When Y-doped InGaZnO4 (R3m, 25% of In sites substituted, 3.1×10²¹ cm⁻³) (crystal with Ga and Zn in separate layers, periodic array of neutral dopants, at the undoped r2SCAN lattice, no spin-orbit coupling) is calculated with TASK on r2SCAN geometries (remark: not checked against measurements), the dopant scattering strength for electrons 2.69 eV from the band edge at scattering vector 1.12 Å⁻¹, as rms matrix element times cell volume is 24 eV Å³.